Simulation summary

Task: estimate the HISS result for the (001) surface of CoCr2Se4 in C2/m (16.3 Å film).
Answer: theoretical energy band gap 0.00 eV

Q: What does DFT (PBEsol) give for a (010)-oriented monoclinic Ba<sub>2</sub>CaWO<sub>6</sub> surface in C2/m, #12 (thickness t = 8.8 Å)?
A: The electron affinity χ is 2.89 eV.

Q: What does DFT (r2SCAN) give for a sheet of Hf3Zr2Se10?
A: The electron affinity χ is 5.07 eV.

Q: What does HISS give for a (110)-oriented orthorhombic Rb<sub>2</sub>RhCo<sub>2</sub>S<sub>4</sub> surface in Fmmm, #69 (thickness t = 4.9 Å)?
A: The theoretical energy band gap is 1.56 eV.